We ran r²SCAN+rVV10 on Tl$_{4}$TiS$_{4}$ (space group P-1) and found that its bulk modulus B$_{0}$ is 22 GPa.
We ran r2SCAN on Nd3AgSnS7 (space group P63) (no spin) and found that its bulk modulus B$_{0}$ is 62 GPa.